First-principles data

DFT (PBEsol) predicts that C5Mo2Ta3 (#12) has a density of states within about 0.4 eV of the Fermi energy of 0.386 states/eV per atom.

DFT (PBEsol) predicts that a substitutional Bi impurity at the Ta site (3-fold site) in CN2Ta3 (#38) (16.7% Bi doping) has a density of states within about 0.4 eV of the Fermi energy of 0.326 states/eV per atom.